Simulation summary

CuFrF3 (I4/mcm) by DFT (PBEsol) → spectral reflectance at 589 nm 0.887 %, refractive index at 589 nm 1.069, optical extinction coefficient at a wavelength of 589 nm 0.183, refractive index at 193 nm 1.833, optical extinction coefficient at a wavelength of 193 nm 0.231
Cu2GeTeSe2 (Cmc21) by DFT (PBEsol) → spectral reflectance at 589 nm 37.89 %, refractive index at 589 nm 3.391, optical extinction coefficient at a wavelength of 589 nm 1.599, refractive index at 193 nm 2.003, optical extinction coefficient at a wavelength of 193 nm 2.130
Au2CuAgS8 (P2) by DFT (PBEsol) → spectral reflectance at 589 nm 32.37 %, optical extinction coefficient at a wavelength of 589 nm 1.504, refractive index at 193 nm 1.867, optical extinction coefficient at a wavelength of 193 nm 1.721
BaSr3SnS5 (Cm) by r2SCAN meta-GGA (remark: doubtful) → spectral reflectance at 589 nm 28.24 %, refractive index at 589 nm 1.875, optical extinction coefficient at a wavelength of 589 nm 1.478
SnCuPd (P4/nmm) by DFT (PBEsol) → spectral reflectance at 589 nm 74.72 %, refractive index at 589 nm 1.018, optical extinction coefficient at a wavelength of 589 nm 3.470, optical extinction coefficient at a wavelength of 193 nm 1.940
In4Au4Ag5Ni3 (P-43m) by TPSS → spectral reflectance at 589 nm 58.32 %, refractive index at 589 nm 2.365, optical extinction coefficient at a wavelength of 589 nm 3.372
Ba2Mg6SiGe2 (Amm2) by DFT (PBEsol) → spectral reflectance at 589 nm 55.65 %, refractive index at 589 nm 3.652, optical extinction coefficient at a wavelength of 589 nm 3.361, refractive index at 193 nm 0.583, optical extinction coefficient at a wavelength of 193 nm 1.618
L12 Cu3Ag (Pm-3m) by OFR2 → spectral reflectance at 589 nm 64.99 %, refractive index at 589 nm 1.204, optical extinction coefficient at a wavelength of 589 nm 2.984, refractive index at 193 nm 1.132, optical extinction coefficient at a wavelength of 193 nm 1.383